Calculations on kappa-Ga2O3 (space group Pna21) with DFT-r2SCAN (remark: signs depend on the cell's orientation) yield an ions' part of the Pockels coefficient (r51) of 0.75 pm/V, an ions' part of the Pockels coefficient (r42) of 0.36 pm/V, an ions' part of the Pockels coefficient (r23) of 0.31 pm/V, an ions' part of the Pockels coefficient (r13) of 0.16 pm/V and an ions' part of the Pockels coefficient (r33) of 0.22 pm/V.